| Formula | Symmetry | Case | Functional | Remark | Result |
|---|---|---|---|---|---|
| NiAl2 | C2/m | (100) surface, 6.4 Å film | LDA | doubtful | density of states within about 0.2 eV of the Fermi level 0.478 states/eV per atom |
| La3Ag2Al7 | R-3m | Pb substituting for Ag, 1 in 8 | SevenNet-l3i5 (machine-learned potential) | - | substitution energy 1.02 eV |
| W2MoCrN4 | P-6m2 | - | MS-B86bl | doubtful: it includes the strain energy of another functional's geometry | formation energy -0.07 eV/atom |
| Ge₅Si(001) | P2₁, No. 4 | H-terminated 11.8 Å slab | r²SCAN | doubtful: the cells may differ in a second way, such as a distortion that only some of them made, so their differences needn't come from the stated change | surface energy relative to the bulk and H2 molecules 0.327 J/m² |